Calculated properties

Task: estimate the r2SCAN result for Zr3Fe5Al in C2/m.
Answer: mean energy of a set of vacancies 2.75 eV

Task: estimate the r2SCAN result for Mn12BP23 in P1.
Answer: calculated band gap 0.00 eV